DFT results

Compound; Space group; System; Theory; Strain energy [meV/atom]; Average of the two in-plane principal stresses (tension taken as positive) [GPa]
monoclinic CoPt2Ni3; #8; +2.4% biaxial strain in the (100) plane; MACE-MPA-0 (machine-learned potential); 10.29; 5.035